First-principles data

Within DD-PBE0 on r²SCAN+rVV10 geometries, rutile TiO2 with 1 Ge for Ti in 8 formula units ((001) film at -2% biaxial strain, space group C2/m) (remark: not checked against measurements) is found to have a calculated VBM–CBM gap of 3.1 eV.

Within r²SCAN+rVV10, one Au atom on free-standing monolayer 1T-SnS2 with two S vacancies, one in each face and as close as they can be (where it lands) is found to have a Bader effective charge of Au, positive for electron loss of -0.24 e, a Hirshfeld magnetic moment of Au of 0.10 Bohr magnetons, a total magnetic moment of 1 Bohr magnetons, a shortest Au-S distance of 2.64 angstrom and a shortest Au-Sn distance of 2.77 angstrom.

the first transition state in the aqueous cleavage of the Si-O bond of Si(OH)3-OB(OH)3⁻ (a cluster model of borosilicate glass) by water (helped by H3PO4) (3 further explicit waters, etchant at 1 mol/L, associative path; at this point: Si-O forms and H transfer) was studied in B3LYP-D4/C-PCM, where its length of the Si–O bond to the leaving group equals 1.735 angstrom, its imaginary frequency (absolute value) equals 147 cm-1, its forming Si–O bond distance equals 2.232 angstrom and its bond angle between the attacking and departing groups equals 176 degrees.

Within CCSD(T)//ωB97X-D3(BJ), the homogeneous gas reaction in which RhCl(CO) oxidatively adds CH₃CH₂I to afford Rh(C₂H₅)ClI(CO) (remark: the same calculation in ωB97M-V missed its lab check on transition metals' reaction enthalpies) is found to have a molar reaction enthalpy ΔrH at T = 298 K of -185.4 kJ/mol.

Within r²SCAN-D4//PBE0-D3(BJ), the gas-phase reaction SiH3(nBu) → SiH4 + C4H8 (C4H8: 1-butene) (remark: not checked against measurements) is found to have an enthalpy of activation, ΔH‡, at T = 298 K for one step of 289.2 kJ/mol.

Within B2GP-PLYP-D3(BJ)//ωB97X-D3(BJ), the gas-phase dissociative electron attachment e⁻ + Hf(iPr)Cl3 → Hf(iPr)Cl2⁻ + Cl (remark: not checked against measurements) is found to have a thermochemical onset at 0 K of 4.49 eV.

Within DFT-r2SCAN, a free-standing (110) nanofilm (thickness 2.95 nm) of RhAl (rhodium aluminide) (Pm3̄m, No. 221) (thickness 14 ML, temperature 300 K, current direction [11̄0]) (remark: not checked against measurements) is found to have a ballistic conductance divided by width (Gb/W) of 13.6 G₀/nm, a ballistic conductance per unit cross-sectional area of 0.358 ×10¹⁵ S/m², a per-area ballistic conductance ratio (G/A)/(G/A)_bulk of 0.871 and a σ/σ_bulk in the constant relaxation time approximation with τ = τ_bulk of 0.764.

Ca-Ti co-doped wurtzite AlN with 16.7% Ca and 16.7% Ti on the cation sites ((0001) film, -1% epitaxial strain, one Al₃₂Ca₈Ti₈N₄₈ SQS supercell) was studied in r²SCAN+rVV10 (remark: not checked against measurements), where its c-axis longitudinal speed of sound under open-circuit conditions equals 9.09 km s⁻¹.

the reaction SiCH3* → CH3* + Si* on Si-terminated ZrSi2(021) (axes c < a < b) was studied in r²SCAN+rVV10//rev-vdW-DF2 (remark: the same calculation in rev-vdW-DF2 missed its lab check), where its activation barrier relative to the adsorbed reactant equals 1.84 eV.

Within harmonic transition-state theory on r²SCAN+rVV10//rev-vdW-DF2, CH₂CH_ad → CH₂C_ad + H_ad on δ-Ni₂Si (100) (Ni-terminated, axes b < a < c) (remark: the same calculation in rev-vdW-DF2 missed its lab check on barriers) is found to have a base-10 logarithm of the forward reaction rate constant in s⁻¹ at 200 °C of 5.5, a base-10 logarithm of the forward reaction rate constant in s⁻¹ at 300 °C of 6.9, a base-10 logarithm of the forward reaction rate constant in s⁻¹ at 400 °C of 7.9 and a log₁₀(k_−1/s⁻¹), reverse step, per site with θ = 1 for each reacting adsorbate, T = 300 °C of 7.6.

Ga-substituted wurtzite Al₀.₆₇Sc₀.₃₃N (8.33% cation-site substitution) (σ = 0, Al₂₈Sc₁₆Ga₄N₄₈ SQS (one configuration), homogeneous P reversal, wurtzite → h-BN-like → inverted wurtzite) was studied in HSE06 on r²SCAN+rVV10 geometries, where its calculated VBM–CBM gap (at the transition state) equals 2.9 eV.

Within transition-state theory on optB88-vdW//r²SCAN+rVV10, bis(ethylbenzene)molybdenum adsorbed on a full inhibitor layer of pyridine (bound by pyridine → C5H4N* + ½ H2; 4.6 per nm²) on bare Mo(110) surface (1.54 nm² supercell) (remark: not checked against measurements; a structure isn't fully relaxed; with estimated vibrations) is found to have an Arrhenius parameter Ea of molecular desorption at 250 °C of 0.86 eV, a log10 of the molecular desorption rate constant in s⁻¹ at 150 °C of 8.1, a log10 of the molecular desorption rate constant in s⁻¹ at 250 °C of 10.1 and a log10 of the molecular desorption rate constant in s⁻¹ at 350 °C of 11.4.

Within rev-vdW-DF2, TiH(N(CH3)2)2Cl adsorbed on Al-terminated γ-TiAl(110) is found to have a minimum Ti(ads)-Ti(surf) bond distance of 2.79 angstrom, a shortest Ti–Al bond length between adsorbate and surface of 2.90 angstrom, a shortest N–Al bond length between adsorbate and surface of 1.98 angstrom, a shortest H–Ti bond length between adsorbate and surface of 1.92 angstrom, a shortest H–Al bond length between adsorbate and surface of 2.00 angstrom and a d_max(Ti-N) within the adsorbate of 2.15 angstrom.

Within PBEsol on HSE06 geometries, substitutional Pd (Pd_Si) in diamond cubic silicon (charge -1, spin 1/2, about C1 symmetry, nucleus: Si with 4 Si at 2.34 to 2.36 Å, 3.88 Å from the atom with the most spin) (remark: not the lowest state that a search found; the ground state is unsure) is found to have a net unpaired spin inside the atomic Voronoi polyhedron of 0.031 electrons.

Within ωB97M-V//ωB97X-D3(BJ), the gas-phase unimolecular decomposition of the PH₂Cl cation to PH₂ + Cl⁺ (remark: not checked against measurements) is found to have a ΔE_diss(0 K) of 6.69 eV.

Within RPBE//rev-vdW-DF2, the reaction N2H4* → 2 NH2* on Ni(111) is found to have an activation barrier relative to the adsorbed reactant of 0.51 eV and a transition-state level on the energy profile, with the gas-phase reactant as zero of 0.11 eV.

Within r²SCAN+rVV10, ZrO₂ (polar orthorhombic Pca2₁) doped with Al on 6.25% of the cation sublattice and charge-balanced by vacancies on 1.56% of O sites (0% biaxial strain relative to the polar phase's (111) plane, lowest-energy orientation for this phase, one Zr₃₀Al₂O₆₃ SQS cell) is found to have a cell volume normalized per cation site of 33.59 Å³ and a mean in-plane stress (tensile positive) of -0.2 GPa.

Within r²SCAN molecular dynamics, one impact of a neutral 25 eV He atom on bare W(100) surface (θ = 0° from the surface normal, impact parameter b = 0.42 Å (W, top layer) and 1.76 Å (W, depth 1.5 Å), T_slab = 0 K, depth = 0 at the topmost host atom, negative above) (remark: one trajectory, not a mean) is found to have an instantaneous slab kinetic energy (t = 13 fs) of 1.51 eV, an instantaneous slab kinetic energy (t = 15 fs) of 1.51 eV, an instantaneous slab kinetic energy (t = 16.9 fs) of 1.50 eV, an instantaneous slab kinetic energy (t = 20.8 fs) of 1.44 eV, an instantaneous slab kinetic energy (t = 22.7 fs) of 1.39 eV and an instantaneous slab kinetic energy (t = 62.9 fs) of 0.45 eV.

Within LAK on r²SCAN geometries, rhombohedral InGaZnO₄ (R3m) with H substituting for 2.78% of the O (1.4×10²¹ dopants per cm³) (crystal with Ga and Zn in separate layers, periodic array of neutral dopants, site beside 1 Ga and 3 Zn, at the undoped r2SCAN lattice, site symmetry m, no spin-orbit coupling) (remark: the same calculation in HSE06 missed its lab check) is found to have a calculated band-gap change ΔEg for jellium electron doping of the pure host to the same carrier concentration of 0.017 eV, a shift of the absorption edge to higher energy in the dopant-free host with the same number of extra electrons in jellium of 1.343 eV, an optical effective mass of the undoped host with the same number of electrons added in a jellium background of 0.465 mₑ and an unscreened plasma frequency of the undoped host with the same number of electrons in a jellium background of 2.01 eV.

An O atom (bonded to 3 In at 2.12 to 2.18 Å) in amorphous phase of InGaZnO₄ (270 K/ps quench) (quenched structure 1, no defects) was studied in DFT-r2SCAN (remark: such values missed their lab check; a learned potential made the glass), where its ¹⁷O C_Q equals 4.05 MHz and its ηQ equals 0.81.

the gas-phase reaction Hf(OMe)4 + HF → HfF(OMe)3 + MeOH was studied in PBE0-D3(BJ) (remark: not checked against measurements), where its ΔH(298 K) of reaction equals -47.0 kJ/mol and its reaction entropy at 298 K and 1 bar equals 24 J/(mol K).

Within DFT-HSE06, the Mg vacancy (V_Mg) in MgO (magnesium oxide) (Fm3̄m, No. 225) (charge +2, spin 2, about D4h symmetry, nucleus: O with 5 Mg at 2.07 to 2.10 Å, 3.0 Å from the atom with the most spin, mean of 2 alike) (remark: HSE06, which gave the structure, may spread the hole too far) is found to have a p contribution to the site's PAW-sphere spin magnetisation of 0.194 electrons.

Within r²SCAN+rVV10, α-PbO₂-type TiO₂ with 2 In and 1 W both substituting for Ti per 8 formula units (most stable of the configurations tested, unstressed, P1 space group) (remark: not checked against measurements; the α-PbO2-type cell's phonons weren't tested) is found to have an average Ti bond length of 1.927 angstrom, a Ti-site ECoN of 5.2, an average W bond length of 1.895 angstrom, a W-site ECoN of 5.5, an average In bond length of 2.153 angstrom and an In-site ECoN of 5.8.

Within rev-vdW-DF2, the reaction IrF6* + Al* → IrF5* + AlF* on Al/Ir-terminated IrAl(110) (remark: this method puts whole depositions too far uphill; the surface itself rearranges) is found to have a reaction energy relative to isolated adsorbed species, without coadsorbate interactions of -3.69 eV.

Sc-substituted wurtzite AlN (41.7% cation-site substitution) ((0001) film, -1% biaxial strain, one Al₂₈Sc₂₀N₄₈ SQS, single-domain) was studied in DFT-r2SCAN (remark: not checked against measurements; functionals disagree widely), where its e33 equals 2.27 C/m2.

Within scalar-relativistic CCSD(T), an isolated pair of neutral Y and Re atoms (lowest electronic state found, relative to the separate atoms) (remark: not checked against measurements) is found to have an interaction energy at a separation of 0.7 Å of 1015.7 eV, an interaction energy at a separation of 0.8 Å of 607.4 eV, an interaction energy at a separation of 0.9 Å of 368.1 eV and an interaction energy at a separation of 1 Å of 224.6 eV.

Within r²SCAN-D4/SMD//B3LYP-D4 with no outer waters, the aqueous complexation reaction [Co(NH₃)₂(H₂O)₄]3+ + NH₃ = [Co(NH₃)₃(H₂O)₃]3+ + H₂O (remark: the same calculation in ωB97M-V/SMD missed its lab check; the method's mean absolute error on like measurements is 8.8 log units; a species may have a lower form) is found to have a log K for binding at 25 °C of 12.1.

the gas-phase dissociative electron attachment e⁻ + BiMe3 → BiMe2⁻ + CH3 was studied in B2GP-PLYP-D3(BJ)//ωB97X-D3(BJ) (remark: not checked against measurements), where its thermochemical onset at 0 K equals 1.26 eV.

t-phase Hf₀.₅Zr₀.₅O₂ (space group P42/nmc) with 6.25 cation% Ce (-1% biaxial strain relative to the polar phase's (111) plane, lowest-energy orientation for this phase, one Hf₁₅Zr₁₅Ce₂O₆₄ SQS cell) was studied in HSE06 on r²SCAN+rVV10 geometries (remark: the same calculation in r2SCAN+rVV10 missed its lab check), where its ΔE vs. polar Pca21 film equals 38.4 meV per formula unit.

An In atom (with a share of the trapped electrons; neighbours O at 2.19, 2.20, 2.23 and 2.28 Å; nearest metal Zn at 2.91 Å; 1.93 Å from the defect) at an O vacancy (charge 0; the missing O was bonded to 3 In; nearest metals In at 1.8 Å, In at 1.9 Å, In at 2.3 Å, Zn at 3.1 Å and Zn at 3.2 Å) in amorphous In-Zn-O with In:Zn = 1:5 was studied in DFT-r2SCAN (remark: not checked against measurements; a learned potential made the glass; with the core hole its sign may differ), where its initial-state In 1s core-level binding energy shift relative to the In average in the defect-free film equals 0.65 eV and its initial-state contribution to the In 1s binding energy shift, referenced to the same atom with no defect present equals 0.51 eV.

Within ωB97M-V/SMD//B3LYP-D4, the aqueous cleavage of the Si-O bond of Si(CH3)3-OSi(OH)3 (a cluster model of a silylated oxide or low-k film) by water (helped by H2SO4) (direct reaction with 1 M pre-associated etchant without forming an adduct, 3 extra explicit solvent waters) (remark: this method missed its lab check) is found to have a reactant complex (RC) electronic energy relative to infinitely separated reactants of -52.8 kJ/mol, an electronic energy of the transition state relative to the separated reactants (Si-O forms, Si-O breaks and H transfer) of 21.3 kJ/mol and an electronic energy of the post-reactive complex measured from the reactants at infinite separation of -36.5 kJ/mol.

Within harmonic transition-state theory on RPBE//rev-vdW-DF2, breakdown of Al(C₂H₅)₂Cl already adsorbed on Al/Co-terminated CoAl(110) into Al(C₂H₅)Cl* and C₂H₅* is found to have a base-10 logarithm of the forward reaction rate constant in s⁻¹ at 200 °C of 11.7, a base-10 logarithm of the forward reaction rate constant in s⁻¹ at 300 °C of 11.8, a base-10 logarithm of the forward reaction rate constant in s⁻¹ at 400 °C of 11.9, a log₁₀(k_−1/s⁻¹), reverse step, per site with θ = 1 for each reacting adsorbate, T = 300 °C of 7.0 and a log10 of the reactive uptake coefficient per gas-surface collision at T = 300 °C of -2.9.